Sn6Sb2AsTe3 [C2/m, #12] was studied in r2SCAN+rVV10, where its tin 5s density of states at the Fermi energy per eV per tin atom equals 0.21, its tin 5p density of states at the Fermi energy per eV per tin atom equals 0.25, its antimony 5s density of states at the Fermi energy per eV per antimony atom equals 0.024, its antimony 5p density of states at the Fermi energy per eV per antimony atom equals 0.70, its arsenic 4s density of states at the Fermi energy per eV per arsenic atom equals 0.025 and its arsenic 4p density of states at the Fermi energy per eV per arsenic atom equals 0.43.
Within r²SCAN, RuTh2B10 [Pbam, #55] is found to have a 6d orbital population per Th atom (occupied states) of 2.2, a centre of gravity of the occupied Th 6d states with respect to the Fermi energy of -4.30 eV, a 5f orbital population per Th atom (occupied states) of 0.7, a centre of gravity of the occupied Th 5f states with respect to the Fermi energy of -2.45 eV, a 4d orbital population per Ru atom (occupied states) of 7.0 and a centre of gravity of the occupied Ru 4d states with respect to the Fermi energy of -3.16 eV.
Within HSE06, PaCo2O4 [Imma, #74] is found to have a calculated direct band gap of 1.47 eV and a bandgap calculated with spin–orbit coupling (SOC) of 1.42 eV.
Within r²SCAN, Au5Pd6Hf [Cmmm, #65] is found to have a reflectance at a wavelength of 450 nm of 58 %, a reflectance at a wavelength of 550 nm of 57 %, a reflectance at a wavelength of 633 nm of 58 % and a reflectance at a wavelength of 650 nm of 58 %.
Within r2SCAN+U+rVV10, Mn2BrCl4 [Fdd2, #43] is found to have an average Bader volume per Mn atom of 11.3 Å^3, an average Bader volume per Br atom of 32.3 Å^3 and an average Bader volume per Cl atom of 28.3 Å^3.
Within r²SCAN, Ba2Pt4SnGe3 [P-4m2] is found to have a d_NN(Pt–Ge) of 2.58 Å, a d_NN(Pt–Sn) of 2.67 Å and a d_NN(Ba–Pt) of 3.42 Å.
RbAgSnTe3 [P21/m] was studied in r2SCAN+rVV10, where its 5p orbital population per Sn atom (occupied states) equals 2.2, its 5s orbital population per Te atom (occupied states) equals 1.8, its centre of gravity of the occupied Te 5s states with respect to the Fermi energy equals -10.96 eV, its 5p orbital population per Te atom (occupied states) equals 4.6 and its centre of gravity of the occupied Te 5p states with respect to the Fermi energy equals -2.23 eV.
Within r2SCAN+rVV10, BiPtBaAs [Cmcm, #63] is found to have a reflectance at a wavelength of 450 nm of 46 %, a reflectance at a wavelength of 550 nm of 44 %, a reflectance at a wavelength of 633 nm of 47 % and a reflectance at a wavelength of 650 nm of 47 %.